Simulation summary

r²SCAN gives Hf₂NbC₂N (space group I4mm) a DOS near EF (about ±0.2 eV) of 0.273 states/eV per atom, a free-carrier plasma energy averaged over all directions of 5.886 eV, an in-plane Drude plasma frequency of 6.652 eV, a Drude plasma frequency for light polarized along c of 3.927 eV, a direction-averaged resistivity scaling figure of merit (ρ0λ) of 11.02 10⁻¹⁶ Ω m² and a resistivity–mean free path product in the basal plane of 8.999 10⁻¹⁶ Ω m².
LAK predicts that BaAg₄La (space group F-43m) has a DOS near EF (about ±0.2 eV) of 0.906 states/eV per atom.